According to B3LYP-D4/C-PCM with 12 explicit outer waters, the ScF5(H2O)²⁻ ion in water solution (six-coordinate octahedral, total spin 0) has a ⟨d(Sc–F)⟩ of 2.026 Å, a d_avg(Sc–OH₂) of 2.189 Å, a total number of HBs donated to the outer solvating waters of 2 and a number of solute–outer water hydrogen bonds with the solute as acceptor of 9.
According to r²SCAN-D4//ωB97X-D3(BJ), the gas-phase dissociation n-C4F9 → CF3CF2CF2CF + F (parent molecule: nonafluorobutyl radical) (remark: not checked against measurements) has a 0 K bond dissociation energy of 5.11 eV.
According to r2SCAN meta-GGA, O_i diffusion in AlCo [No. 221] (remark: not checked against measurements; run without spin, though r2SCAN would give the crystal moments; the barrier differs much at the rougher settings that chose the path) has an activation barrier for 3D migration neglecting zero-point vibrational energy of 0.45 eV and a ZPE-corrected migration barrier for 3D diffusion of 0.44 eV.
According to ωB97M-V//ωB97X-D3(BJ), the product complex of the gas-phase abstraction Ni(acac)2 + OH → Ni(CH3C(O)CHC(CH2)O)(acac) + H2O (quartet; acac: acetylacetonate) (remark: not checked against measurements; a ground state's spin is unsure) has a ΔH(298 K) relative to separated reactants of -144.2 kJ/mol.
According to PBEsol on HSE06 geometries, H at an interstitial site paired with a C-for-O substitution in HfO4Zr [No. 7] (polar orthorhombic phase, Hf and Zr in alternate (001) planes, charge 0, spin 1/2, on the O site with 2 Hf and 1 Zr at a mean 2.11 Å, about C1 symmetry, nucleus: Hf with 6 O at 2.07 to 2.23 Å, 1 C at 2.15 Å and 1 H at 2.54 Å, 2.15 Å from the atom with the most spin) (remark: this charge is never the stable one) has a site spin magnetisation (Voronoi-cell integration) of 0.008 electrons.
According to ωB97M-V/SMD//B3LYP-D4, the aqueous cleavage of the Si-N bond of Si(NH2)3-N(SiH3)2 (a cluster model of silicon nitride) by H2SO4 (3 further explicit waters, etchant at 1 mol/L, its parts already together, associative path) (remark: this method missed its lab check; probably overstates the barrier, as another protonated group would leave first; ωB97M-V's Si-N barriers are far below those from measured etch rates) has an electronic part (gas phase) of the Gibbs activation barrier at 25 °C of 110.2 kJ/mol, a continuum solvation component of the Gibbs free energy barrier at 25 °C of -20.5 kJ/mol, a ZPE contribution to ΔG‡ at 25 °C of -11.5 kJ/mol, a thermal enthalpy term ΔH‡_therm of the Gibbs energy of activation at 25 °C of -4.1 kJ/mol and an entropic contribution (−TΔS‡) to the Gibbs free energy of activation at 25 °C of 9.2 kJ/mol.
According to r2SCAN meta-GGA, delta′-Ti2N [I41/amd] (r2SCAN structure) has a ρλ along the a axis at constant λ of 15.6 ×10⁻¹⁶ Ω m², a ρλ along the c axis at constant λ of 24.6 ×10⁻¹⁶ Ω m² and a ρ·λ (constant-MFP model, with ρ taken as 3/Tr σ) of 17.8 ×10⁻¹⁶ Ω m².
At the PBEsol + dilute-defect thermodynamics level, a Si vacancy in RhSi [No. 198] (remark: the same calculation in r2SCAN missed its lab check on diffusion in compounds) shows an effective formation energy at 300 °C in the stoichiometric crystal of 1.32 eV, an apparent activation energy of defect formation at 300 °C for a 0.2 at.% Rh excess of 0.32 eV and an apparent activation energy of defect formation at 300 °C for a 0.2 at.% Si excess of 2.63 eV.
According to transition-state theory on RPBE, an adsorbed Cu monomer on compressively strained Co(0001) (1.5%, biaxial) (remark: not checked against measurements; only a scale, as the barrier is under 3 kT) has a single-path hopping rate in the most favourable direction at 25 °C of 1.9e+11 s⁻¹, a single-path hopping rate in the most favourable direction at 100 °C of 2.9e+11 s⁻¹, a single-path hopping rate in the most favourable direction at 250 °C of 4.7e+11 s⁻¹ and a single-path hopping rate in the most favourable direction at 400 °C of 6.2e+11 s⁻¹.
At the ωB97X-D3(BJ) level, gaseous AlH2(OiPr)⁻ (doublet, anion of: dihydrido(isopropoxo)aluminium) shows a zero point energy (ZPE) of 2.992 eV.
At the transition-state theory on rev-vdW-DF2//r²SCAN+rVV10 level, the etch step (*Si)2(*SiCl)Si• + COF2(g) → (*Si)2(*SiCl)SiF + COF(g) (the dangling bond taking F from COF2) on Si(100)(2×1) with two Cl atoms per dimer (one on each Si) (simulation cell of 1.18 nm²) (remark: r2SCAN+rVV10 missed its lab check on barriers; semilocal DFT tends to lower or remove radicals' barriers) shows a log10 of the rate of passage through the TS in s⁻¹ per free site from the gas-phase reactant at 1 Torr and 25 °C of -9.0, a log10 of the rate of passage through the TS in s⁻¹ per free site from the gas-phase reactant at 1 Torr and 250 °C of -3.8 and a log10 of the rate of passage through the TS in s⁻¹ per free site from the gas-phase reactant at 1 Torr and 600 °C of -0.7.
At the B2GP-PLYP-D3(BJ)//ωB97X-D3(BJ) level, the gas-phase EI fragmentation CuCl(NH2) + e⁻ → [Cu(NH2)]⁺ + Cl + 2e⁻ (remark: not checked against measurements; the double hybrid and the other functionals disagree) shows a thermochemical reaction threshold ΔE(0 K) of 10.56 eV.
At the r2SCAN meta-GGA level, a free-standing 0.81 nm diameter [10-10] nanowire of MoP [P-6m2] (20 atoms per repeat, as Mo10P10) (remark: partly reconstructed from the ideal cut; another spin state competes) shows an electronic DOS per atom at the Fermi energy (smearing applied, Fermi energy in the bandgap) of 0.231 states/(eV atom).
At the r2SCAN meta-GGA level, P on O's site in beta-Ga2O3 [C2/m] (threefold (two tetrahedral Ga neighbors) O site, charge -1, P relaxed off the site) shows a minimum principal value of the onsite force-constant tensor Φii of the phosphorus atom of 11.3 eV/Å², a P self-force constant in the principal direction of intermediate stiffness of 20.9 eV/Å² and a P self-force constant along the stiffest principal axis of 27.6 eV/Å².
According to HSE06 hybrid DFT, Pd on Te's site in free-standing monolayer 2H-MoTe2 (remark: a hybrid suits the metal reservoir poorly; a lower bound, as the guest's own compounds aren't counted; not checked against measurements) has a neutral dopant formation energy in Mo-rich conditions with fcc Pd as the dopant reference of 1.43 eV and a neutral dopant formation energy in Te-rich conditions with fcc Pd as the dopant reference of 1.93 eV.
At the DFT (PBEsol) level, CaBe2Ge2-type Ir2Si2Y (r2SCAN-relaxed structure) shows a ρλ along the a axis at constant λ of 11.8 ×10⁻¹⁶ Ω m², a ρλ along the c axis at constant λ of 40.2 ×10⁻¹⁶ Ω m² and a ρ·λ (constant-MFP model, with ρ taken as 3/Tr σ) of 15.4 ×10⁻¹⁶ Ω m².